At the PBE0-D3(BJ) level, the gas-phase reaction ZrBr4 + HF → ZrFBr3 + HBr (remark: not checked against measurements) shows an enthalpy change of the reaction at 298 K of -15.1 kJ/mol and an entropy of reaction, ΔS_rxn (T = 298 K, P = 1 bar) of 21 J/(mol K).
At the DFT-r2SCAN level, interfacial H in the Rh(111)/SiO2(0001) coincidence interface (crystalline SiO2, α-quartz structure, O-terminated) (areal solute density 1/0.81 nm⁻², commensurate 13:4 surface cells, θ = 13.9°, ε(SiO2) = -1.5%, -1.5%) (remark: not checked against measurements; an idealized interface, with no sites tried inside the SiO2) shows a minimum segregation energy over all sites, relative to an interstitial site in bulk Rh (negative if bound) of -1.25 eV.
According to rev-vdW-DF2, an individual molybdenum atom adsorbed on TiN(111) with a full oxygen adlayer continuing the nitrogen sublattice (remark: the same calculation in r2SCAN+rVV10 missed its lab check on barriers; an idealized termination) has a ΔE_hop, easy direction of 1.366 eV.
At the r2SCAN+rVV10 level, tetragonal (P42/nmc) Hf0.5Zr0.5O2 with Y on 12.5% of the cation sites and compensating vacancies on 3.12% of the O sites (clamped to the polar phase's (001) plane at -2% biaxial strain, in its own lowest orientation, one quasi-random Hf14Zr14Y4O62 cell) shows an effective coordination of Y atoms of 7.8, an average bond distance of Y to its bonded neighbors of 2.313 Å, an effective coordination of Hf atoms of 6.6, an average bond distance of Hf to its bonded neighbors of 2.128 Å, an effective coordination of Zr atoms of 6.8 and an average bond distance of Zr to its bonded neighbors of 2.149 Å.
At the CCSD(T)//ωB97X-D3(BJ) level, the unimolecular decomposition of BH2(NH3)(g) to BH(NH3)(g) and H(g) (remark: not checked against measurements; a ground state's spin is unsure; spin-contaminated) shows a bond dissociation energy at 0 K of 4.15 eV.
According to HSE06 on r2SCAN geometries, an interstitial zinc impurity in amorphous hydrogenated silicon-rich nitride (SiN:H, 13% H) (most stable site in each amorphous cell, cell-averaged) (remark: not checked against measurements; the glass is a bond-switching model) has a transition level (0/+2) above Ev of 0.86 eV.
At the DFT-PBEsol level, a single aluminum adatom on the aluminum/rhodium-terminated (110) face of CsCl-structured RhAl (bulk-terminated surface) (remark: not checked against measurements) shows an effective formation energy, measured from the perfectly stoichiometric bulk crystal at 300 °C of 0.82 eV.
At the r2SCAN+rVV10 level, one Ne atom in SiO2 glass of ordinary density modelled by the bond-switching method (single-cell bottleneck in a ring containing 7 silicon and 7 oxygen atoms, center-to-nearest-atom distance 2.39 Å in the pristine glass, closest approach 2.49 Å between Ne and O, evaluated at the transition state) (remark: the glass is a bond-switching model; the top is approximate, as no saddle converged) shows a highest harmonic vibrational wavenumber of the guest in the rigid glass of 220 1/cm and a harmonic vibrational frequency of the guest's 2nd highest mode with the glass atoms frozen of 170 1/cm.
According to HSE06-D3//r2SCAN+rVV10, H2O on OH/H-terminated Si(100)-(2×1), one of each per dimer, with the OH groups all on one side of the dimer row (0.85 intact molecules per nm²) (remark: not checked against measurements) has an adsorption energy (negative if bound) of -0.66 eV.
According to DFT-r2SCAN, NiAs-type PtSb (P63/mmc) (r2SCAN structure) has a (ρ₀λ)_a, constant mean free path of 10.7 ×10⁻¹⁶ Ω m², a (ρ₀λ)_c, constant mean free path of 11.0 ×10⁻¹⁶ Ω m² and a ρ·λ (constant-MFP model, with ρ taken as 3/Tr σ) of 10.8 ×10⁻¹⁶ Ω m².
At the r2SCAN+rVV10 level, layered hexagonal Al0.67Sc0.33N doped with 8.33 cat% B, held flat (epitaxially strained to the (0001) plane of the wurtzite phase at +1% biaxial strain, single Al28Sc16B4N48 SQS) shows a V/N_cation of 21.16 Å³, a c/a ratio of 1.388 and a mean biaxial stress (tension positive) of -8.6 GPa.
At the DFT-r2SCAN level, the C11b MoSi2(110) / 11 atomic planes of Ta-terminated rock-salt TaN(111) / C11b MoSi2(110) junction (listed from the bottom up, matched at 3:7:3 surface cells, strained by up to 3.3%, each crystal's close-packed rows turned from the last one's by 19° then 19°) (remark: this method missed its lab check; an idealized interface; a lower structure may exist) shows a work of adhesion between the TaN and the upper MoSi2 of 4.73 J m-2.
According to PBEsol at r2SCAN's lattice, B on Ga's site next to a vacancy of Ga in wurtzite GaN (P63mc) (charge -3, C1 symmetry, local vibrational mode: the highest of 6 found about its light atoms, mainly a stretch of N-B) (remark: the defect has a further local mode, which wasn't calculated; further local modes may be missing) has a vibrational frequency in the harmonic approximation of 930 1/cm.
According to RPBE//rev-vdW-DF2, NO adsorbed on Al-terminated Al3Ta(110) (remark: the same calculation in rev-vdW-DF2 missed its lab check) has an adsorption energy E_ads (negative = bound) of -1.79 eV and an energy of formation from NH3(g), H2O(g) and H2(g) of 2.31 eV.
According to ωB97M-V without VV10//ωB97X-D3(BJ), gaseous YCl2(OMe) (name: dichloro(methoxo)yttrium) has an electric dipole moment of 3.14 D.
At the DFT-HSE06 level, P on Si's site next to a vacancy of Si in 4H-SiC (P63mc) (4H polytype, charge -2, spin 1/2, on the hexagonal site of Si and the quasi-cubic site of Si, about C1 symmetry, nucleus: C with 4 Si at 1.87 to 1.91 Å, 2.93 Å from the atom with the most spin) shows a smallest-magnitude principal value of the ¹³C hyperfine tensor of 13.7 MHz, an intermediate-magnitude principal value of the ¹³C hyperfine tensor of 13.9 MHz, a largest-magnitude principal value of the ¹³C hyperfine tensor of 23.8 MHz and a core-polarization contribution to the ¹³C isotropic hyperfine coupling constant of -3.12 MHz.
According to r2SCAN+rVV10, an inhibitor layer of methoxytrimethylsilane (bound by SiMe3(OMe) + H* → SiC3H9* + CH4O) on amorphous HfO2 with 6.7 OH per nm² (1.19 nm² cell, 0.8 molecules per nm²) (remark: one patch of a glass that a learned potential made) has an E_HOMO − E_vac of the slab of -5.71 eV and a conduction-band edge of the slab with respect to the vacuum level of -1.42 eV.
At the r2SCAN+rVV10 level, polar o-Hf0.5Zr0.5O2 with 6.25% of the cations replaced by Ge (film orientation (001), 0% biaxial strain, Hf15Zr15Ge2O64 simulation cell, one quasi-random structure) shows an effective coordination of O atoms of 3.2 and an average bond distance of O to its bonded neighbors of 2.110 Å.
At the r2SCAN+rVV10 level, the reaction NMe3 → C3H8N* + H* (by C-H scission; NMe3 = trimethylamine) on clean (111) facet of Cu (in-plane cell area 0.88 nm²) shows a Bader charge of the reacting C atom at the transition state of 0.57 e and a Bader charge of the reacting H atom at the transition state of -0.28 e.
According to LAK on r2SCAN geometries, an In atom (bonded to 5 O; 3.77 Å from the defect) at an O vacancy holding one H (charge -1; as H on metal; the missing O was bonded to 3 Ga; nearest metals Ga at 1.4 Å, In at 2.1 Å, Zn at 2.4 Å, Ga at 3.3 Å and Ga at 3.4 Å) in amorphous oxide with a metal composition of In:Ga:Zn = 1:3:2 (remark: such values missed their lab check, which had only other elements; a learned potential made the glass; metals trap two of the electrons, and in HSE06 such forms are almost never as stable as charge +1) has a ¹¹⁵In nuclear quadrupole coupling constant (C_Q) of -297 MHz.
At the rev-vdW-DF2 level, AbA-BcB-AbA-BcB-AbA-BcB-stacked 6-layer MoS2 (site order: bottom to top, uppercase = anion) (remark: not checked against measurements) shows an electrostatic potential offset of layer 2 relative to layer 1 (averaged over each layer's atoms, layers labelled from the bottom) of -51.5 mV, an electrostatic potential offset of layer 3 relative to layer 2 (averaged over each layer's atoms, layers labelled from the bottom) of 60.7 mV, an electrostatic potential offset of layer 4 relative to layer 3 (averaged over each layer's atoms, layers labelled from the bottom) of -60.6 mV, an electrostatic potential offset of layer 5 relative to layer 4 (averaged over each layer's atoms, layers labelled from the bottom) of 60.4 mV and an electrostatic potential offset of layer 6 relative to layer 5 (averaged over each layer's atoms, layers labelled from the bottom) of -70.5 mV.
According to r2SCAN+rVV10 on rescaled rev-vdW-DF2 geometries, W in place of one Ir atom in the top plane of the Ir(100) surface (remark: the same calculation in rev-vdW-DF2 missed its lab check on pure metals; the real surface reconstructs, unlike this one) has a W-for-Ir substitution energy vs. solid tungsten and iridium of -0.27 eV and an energy change on moving the impurity to this site from an equivalent site 3.8 Å below the surface of 0.68 eV.
At the r2SCAN+rVV10 level, polar orthorhombic (Pca21) Hf0.5Zr0.5O2 with La on 6.25% of the cation sites and compensating vacancies on 1.56% of the O sites ((111) film at -3% biaxial strain, one quasi-random Hf15Zr15La2O63 cell, uniform polarization reversal with oxygen crossing the cation planes, through Pbcm) (remark: this method missed its lab check; real films switch at far lower fields) shows an intrinsic switching field from the maximum slope of the energy path, forward of 13.8 MV/cm and an intrinsic Ec from the steepest slope of the path (backward) of 13.5 MV/cm.
At the r2SCAN-D4//ωB97X-D3(BJ) level, the unimolecular decomposition of PbI3(g) to PbI2(g) and I(g) (remark: not checked against measurements) shows a bond dissociation energy at 0 K of 0.77 eV.
According to HSE06 on r2SCAN geometries, an O atom (bonded to 2 Ga and 2 Zn; 3.03 Å from the defect) at an O vacancy (charge 0; the missing O was bonded to 2 Ga and 1 Zn; nearest metals Ga at 1.5 Å, Ga at 1.6 Å, Zn at 2.0 Å, Zn at 2.7 Å and Zn at 3.6 Å) in amorphous Ga-Zn oxide (Ga:Zn = 1:2) (remark: such values missed their lab check; a learned potential made the glass; the sign means little, as η is near 1) has a ¹⁷O quadrupole coupling constant (C_Q) of 2.69 MHz.
According to DFT-r2SCAN, an O atom (bonded to 1 In and 3 Ga; 2.84 Å from the defect) at an O vacancy (charge 0; the missing O was bonded to 3 Ga; nearest metals Ga at 1.6 Å, Ga at 1.7 Å, Ga at 2.4 Å, Ga at 2.8 Å and Ga at 3.2 Å) in amorphous oxide with a metal composition of In:Ga:Zn = 1:4:1 (remark: such values missed their lab check; a learned potential made the glass) has a ¹⁷O quadrupole coupling constant (C_Q) of -1.11 MHz and an electric-field-gradient (EFG) asymmetry η of 0.42.
According to rev-vdW-DF2, the reaction MoO(NH2)Cl* + H* → MoO(NH2)* + HCl* on Mo/N-terminated β-Mo2N(001) (remark: this method puts whole depositions too far uphill) has an energy change of the surface reaction, each species adsorbed on its own of 1.75 eV.
According to PBE0-D3(BJ), gaseous SiH3(OAc) has a molecular dipole moment of 1.82 D, a highest occupied molecular orbital eigenvalue, ε_HOMO of -8.30 eV, a calculated H-L gap of 7.99 eV, a zero-point energy (ZPE) of 202.5 kJ/mol, a S°(298 K) of 335 J/(mol K) and a harmonic frequency of the mode with the highest IR intensity of 937 1/cm.
According to DD-RSH-CAM, P on Se's site in 2H-WSe2 (P63/mmc) has a nearest-neighbour distance dNN of P (neighbour: W), charge 0 of 2.39 Å and an off-center distance of the P dopant, charge state 0 of 0.10 Å.
At the ωB97M-V//ωB97X-D3(BJ) level, gaseous CrOF (name: fluorooxochromium) (remark: spin-contaminated) shows a Cr 3d character of the vertically ionized orbital of 39 %, a Cr 4s character of the vertically ionized orbital of 28 %, an O 2p character of the vertically ionized orbital of 24 %, a fraction of the vertically ionized orbital outside the occupied free-atom shells of 7 % and a hole-orbital RMS radius (vertical ionisation) of 1.4 Å.
At the TASK on r2SCAN geometries level, ZnO (P63mc) with Si on 2.08% of the Zn sites (8.8×10²⁰ cm⁻³) (periodic array of neutral dopants, at the undoped r2SCAN lattice, no spin-orbit coupling) (remark: not checked against measurements) shows a number of delocalised electrons contributed per dopant of 2.
According to ωB97M-V//ωB97X-D3(BJ), the gas-phase dissociation TeCl(SMe)⁺ → TeCl + SMe⁺ (remark: not checked against measurements) has a dissociation energy at 0 K of 3.02 eV.